a-InGaZnO4 at a low density of 5.24 g/cm³, O atom (bonded to 1 In, 1 Ga and 1 Zn; 3.83 Å from the defect) at an O vacancy holding two H (charge +2; as one H on metal and a hydroxyl; the missing O was bonded to 2 In and 2 Zn; nearest metals In at 2.0 Å, In at 2.2 Å, Zn at 2.2 Å, Zn at 2.3 Å and Ga at 3.4 Å) | LAK on r²SCAN geometries (remark: such values missed their lab check; a learned potential made the glass) | quadrupole coupling C_Q of ¹⁷O: 5.70 MHz